DFT results

amorphous InGaZnO4 with 6.9 OH/nm², those unreacted O-H bonds that were held in place (3 per cell) around the step O-H* + WF6 → O-WF5* + HF, 1.2 nm² cell by finite-field PBEsol (remark: not checked against measurements; one small patch, and a learned potential made the glass; each bond is taken as a local mode) → summed IR stretch intensity (before the step, E ⊥ surface) 51 km/mol
Ag at the Cu(111)/Mo(110) coincidence interface, one solute atom per 1.11 nm², matched at 10:8 surface cells, rotated by 5.3°, Mo strained by 0.3% and -1.7% by GGA-PBEsol (remark: not checked against measurements; an idealized interface, with no sites tried inside the Mo) → solute segregation energy to the lowest-energy site from a substitutional site in bulk Cu (negative if bound) -0.09 eV
O–O-preserving pathway for Ta–N cleavage by H2O2(aq) in a TaO(OH)2-NHTaO(OH)2 cluster representing the oxidized surface of tantalum nitride, 3 further explicit waters, etchant at 1 mol/L, a path on which the metal first binds the new group by LC-ωPBE-D3(BJ)/SMD//B3LYP-D4 (remark: this method missed its lab check; includes the metal's uptake of water; the metal may hold too few waters; forms with a further bridge, which can be much lower, were left out) → Gibbs free energy change from the separated reactants to the product complex at 25 °C -199.4 kJ/mol
amorphous Al2O3 film on amorphous InGaZnO4, Al atom (bonded to 3 O at 1.70 to 1.78 Å and 1 F at 1.76 Å; bonded to the added F; 2.0 Å into the amorphous Al2O3 from the interface) at an O vacancy with added H and F (charge +2; 0.1 Å into the amorphous Al2O3 from the interface) in a stack by HSE06 ΔSCF (remark: atoms' shifts narrowly missed their lab check; one small model of the interface; includes a wider rearrangement of the stack; the frozen core made Al's shifts 12% off in test molecules) → ΔE_B(Al 2p) referenced to the average line position inside the a-Al2O3 layer without the defect 0.87 eV